First-principles data

DFT (r2SCAN) gives the (301) surface of MnCu8 in I4/mmm a work function φ of 4.74 eV.

DFT (r2SCAN) gives hexagonal Zr4SiC3 in P63/mmc a net magnetization of 0.00 μ_B/atom.